Simulation summary

Q: What does EAM (force field) give for PdAu3 [#221] (on the lattice of NiAu3)?
A: The polycrystalline longitudinal sound velocity is 3.834 km/s, the aggregate shear-wave velocity VS is 1.582 km/s and the Debye temperature from elastic constants is 213.3 K.

Task: estimate the GGA-PBEsol result for anti-Ruddlesden-Popper Ca4Sb2O [#139] (-3% biaxial strain in the (001) plane).
Answer: strain energy per atom 19.04 meV atom⁻¹ and ⟨σ∥⟩ (tension positive) -4.261 GPa

Task: estimate the r²SCAN result for ZrTiWSi6 [P2] (+1.5% biaxial strain in the (001) plane).
Answer: maximum first-shell W–neighbour separation r_max 2.824 Å and strain perpendicular to the (001) plane -0.582 %

Q: What does GGA-PBEsol give for CaCo2S4 [#227] (remark: doubtful)?
A: The mh* (harmonic average over directions) is 1.607 m_0.

Q: What does GGA-PBEsol give for ordered WS1.5Te0.5 [#156] (remark: doubtful: it includes the strain energy of another functional's geometry)?
A: The E_f is -0.67 eV per atom.

Q: What does GGA-PBEsol give for PbZn3Se2Te2 [#8]?
A: The a is 15.49 Å, the lattice parameter b is 4.170 Å, the c lattice constant is 7.233 Å, the mass density is 6.130 g cm⁻³, the average nearest-neighbor distance is 2.556 Å and the lattice parameter β (conventional cell) is 108.8 degrees.

Task: estimate the GFN1-xTB (tight binding) result for 1T-NbSe2 [P-3m1].
Answer: C13 62.28 GPa, C33 183.6 GPa, C44 40.19 GPa and Hill-averaged Poisson ratio 0.321

Task: estimate the PET-MAD-S 1.6 (machine-learned potential) result for SrPbTi2O6 [#123] (+1.5% biaxial strain in the (001) plane) (remark: without LO-TO splitting).
Answer: highest Γ-point phonon frequency 731 cm^-1